Calculated properties

r²SCAN run on NbRuRhPt (Pmmm) finished: real dielectric function ε_1(633 nm) = 5.3, imaginary part of the dielectric function at 633 nm = 53
r²SCAN run on Ti2W2Mn (I4/mmm) finished: real dielectric function ε_1(633 nm) = 4.3, imaginary part of the dielectric function at 633 nm = 24
r²SCAN run on InZnY4O (#63) finished: real dielectric function ε_1(633 nm) = -3.0, imaginary part of the dielectric function at 633 nm = 16
r²SCAN+rVV10 run on La4GeSiSe2 (#74) finished: real dielectric function ε_1(633 nm) = 5.2, imaginary part of the dielectric function at 633 nm = 7.7
r²SCAN run on Al4PtThGe2 (#166) finished: real dielectric function ε_1(633 nm) = 11, imaginary part of the dielectric function at 633 nm = 24
r²SCAN run on GaTi6Sb2 (#189) finished: real dielectric function ε_1(633 nm) = 0.18, imaginary part of the dielectric function at 633 nm = 16
r²SCAN run on KLi4Ag3F12 (Im-3) finished: real dielectric function ε_1(633 nm) = 4.1, imaginary part of the dielectric function at 633 nm = 0.41
r²SCAN run on RhLa2Ge3 (#69) finished: real dielectric function ε_1(633 nm) = 6.4, imaginary part of the dielectric function at 633 nm = 19